First-principles data

HfZrSnS6 (R3), sheet, 1 layer
functional: optB88-vdW
electron affinity (EA): 6.1 eV

tetragonal La3Si2N3O4 (I-4m2, no. 119), neutral lanthanum vacancy (12-fold site), simulation box of 60 atoms
functional: B3LYP
remark: doubtful: the moment doesn't fit the electron count, so bands are partly filled on this k-mesh
calculated widest gap in the density of states around E_F: 1.669 eV
calculated energy of the lowest unoccupied state relative to the highest occupied state: 0.000 eV
net spin magnetisation per cell: 2 μ_B
maximum local spin moment: 0.326 μ_B

tetragonal MoCo3Al2 (P4/mmm, no. 123), (110)-oriented surface, 7.7-Å-thick slab
functional: r²SCAN
remark: doubtful: it includes the strain energy of another functional's geometry
E_surf: 2.7 J m-2

rhombohedral Lu3AlO6 (R-3, no. 148), neutral aluminum vacancy (site 2 of 2), simulation box of 40 atoms
functional: r²SCAN
calculated widest gap in the density of states around E_F: 5.090 eV
calculated energy of the lowest unoccupied state relative to the highest occupied state: 0.000 eV